DFT results

At the r²SCAN+rVV10 level, AuSeTl (Pmma) shows an electric field gradient (EFG) Vzz at gold nuclei of -45.0 ×10²¹ V/m², an EFG asymmetry parameter η at the Au site of 0.05, an abs(CQ) for Au of 595 MHz and a highest pure quadrupole resonance frequency of gold of 298 MHz.
According to r²SCAN+rVV10, Ba3OSi (C2/m) has a ρλ along the worst axis of 353 ×10⁻¹⁶ Ω m².
According to r²SCAN shifted to the HSE06 gap, Ca6Rh5O15 (R32) has a refractive index at 589 nm of 1.82.
According to r²SCAN, AuNiRhTi (Pmmm) has an abs(CQ) for Au of 143 MHz and a highest pure quadrupole resonance frequency of gold of 72.3 MHz.
According to r²SCAN with HSE06 band edges, Ti on Nb's site in Nb2O2(Se2O5)(SeO3)2 (Pc) (site 2a at 0.35 0.49 0.89, in the growth that favours it most) has a defect formation energy at mid-gap of 0.57 eV.
According to r²SCAN with HSE06's shift, melt-quenched amorphous Se-Ge-In (37 at.% Ge and 13 at.% In, balance Se) (remark: a learned potential made the glass; this method failed a lab check: Tauc gap, between like materials) has a calculated Tauc band gap of 0.633 eV.
According to r²SCAN, Mn5Ta6V (Cmmm) has a magnetic Curie temperature of 162 K and a bandwidth of the spin-wave dispersion of 206 meV.
At the r²SCAN+rVV10 level, AuCl3Tl (C2/m) shows an EFG asymmetry parameter η at the Tl site of 0.65.
According to r²SCAN+rVV10, S3Ta (P21/m) has a visible light transmittance of a 10 nm film of 48 %.
At the r²SCAN level, Li3VO4·6H2O (R3) shows a root mean square atomic displacement (Li, ∥ c, 298 K) of 0.140 Å, an rms vibrational amplitude of lithium in a direction perpendicular to c at 298 K of 0.143 Å, a root mean square atomic displacement (V, ∥ c, 298 K) of 0.108 Å, an rms vibrational amplitude of vanadium in a direction perpendicular to c at 298 K of 0.104 Å, a root mean square atomic displacement (O, ∥ c, 298 K) of 0.137 Å and an rms vibrational amplitude of oxygen in a direction perpendicular to c at 298 K of 0.135 Å.
At the GGA-PBEsol level, NiPt3 (P4/mmm) shows a minority-spin electron-phonon coupling constant λ of 0.34 and a λtr (minority spin) of 0.37.
According to r²SCAN+SOC, holes in LaPdAs (P63/mmc) (remark: The undoped crystal's own electrons and holes change the coefficient by 10 μV/K or more up to 10²⁰ per cm³ at 300 K, up to 10²⁰ at 600 K and up to 10²⁰ at 900 K, and the second set's often at heavier doping and lower temperature too. Those values, of which some even have their sign reversed, hang on the overlap, and on giving electrons and holes the same relaxation time. r2SCAN can close a real gap. HSE06 gives these bands no gap) has a S at carrier concentration 1e+19 cm⁻³ and T = 900 K of 8 uV/K.
According to r²SCAN+SOC, Ni2RhS4 (Imma) has an anisotropy constant K of 0.0032 MJ/m³ and a MCA energy of 0.0011 meV per magnetic atom.
According to r²SCAN+rVV10, Ca4Cl8Hg (C2/m) has an electric field gradient (EFG) Vzz at mercury nuclei of 1.09 ×10²¹ V/m², an EFG asymmetry parameter η at the Hg site of 0.94, an abs(CQ) for Hg of 10.2 MHz and a highest pure quadrupole resonance frequency of mercury of 5.78 MHz.
At the r²SCAN level, RhPt2Zn4 (I4/mmm) shows an electric field gradient (EFG) Vzz at platinum nuclei of -21.9 ×10²¹ V/m² and an EFG asymmetry parameter η at the Pt site of 0.67.
At the r²SCAN with HSE06 band edges level, titanium substituting for niobium in Ca2LaNbO6 (R3) (under the most favorable growth conditions for the defect) shows a formation energy at the VBM for charge state +2 of 0.21 eV, a formation energy at the VBM for charge state 0 of 1.65 eV and a formation energy at the VBM for charge state -1 of 2.96 eV.
According to r²SCAN, NbVZn4 (F-43m) has a magnetic Curie temperature of 185 K, a magnetic transition temperature (MFA) of 213 K, a Curie-Weiss temperature θCW of 213 K and a bandwidth of the spin-wave dispersion of 114 meV.
According to r²SCAN, GeHfOs (P-62m) has an EFG asymmetry parameter η at the Hf site of 0.45, an electric field gradient (EFG) Vzz at osmium nuclei of 13.1 ×10²¹ V/m² and an EFG asymmetry parameter η at the Os site of 0.20.
At the r²SCAN+rVV10 level, Ba6S4Te (Cmcm) shows a nearest-neighbour bond length d(Ba–S) of 3.08 Å and a nearest-neighbour bond length d(Ba–Te) of 3.51 Å.
According to r²SCAN, AgO6P2 (Cmcm) (at a temperature of 300 K) has a median vg of heat-carrying phonons along the direction of lowest κ of 2.0 km s⁻¹ and a median lifetime of the phonons responsible for heat conduction along the hardest heat-flow direction of 3.5 ps.
According to r²SCAN with HSE06 band edges, an oxygen vacancy in Ba3Nb2O9Zn (P-3m1) (Wyckoff position 6i (0.17, 0.83, 0.68), at the chemical potential limit that most favours the defect) (remark: further charges may be stable) has a defect formation energy at mid-gap of -1.04 eV.
According to r²SCAN with HSE06 band edges, dysprosium substituting for yttrium in monoclinic O3Y2 (C2/m) (Wyckoff position 4i (0.19, 0, 0.14), at the chemical potential limit that most favours the defect) (remark: further charges may be stable) has a formation energy at the VBM for charge state 0 of 0.12 eV.
According to r²SCAN+SOC, CrMn2NSb (P4/mmm) has a m_orb(Cr) for M ∥ c of 0.010 Bohr magnetons, a m_orb(Mn) for M ∥ c of 0.008 Bohr magnetons, a m_orb(Sb) for M ∥ c of 0.006 Bohr magnetons, a Cr orbital magnetic moment (spin quantization axis along a) of -0.011 Bohr magnetons and a Mn orbital magnetic moment (spin quantization axis along a) of 0.020 Bohr magnetons.
At the r²SCAN level, Rb2MnIr3O12 (R-3m) shows a net spin magnetic moment including spin–orbit interaction of 1.57 μB per formula unit.